Compound & Space group & Case & Functional & Result \\
\hline
CHf$_{4}$N & I-4m2 & - & r2SCAN & density 12.85 g/cm³; mean distance to the nearest neighbour 2.235 Å; mean distance from Hf to its 3 nearest neighbours 2.244 Å \\
kesterite-type Cu$_{2}$GeTe$_{4}$Zn & - & Ni at the Cu position (Ni$_{\mathrm{Cu}}$) (site 2 of 2), 1 out of 10 & PBEsol+DMFT & largest lasting moment of a d shell in the paramagnet 0.736 μB; largest instantaneous moment of a d shell 1.033 μB \\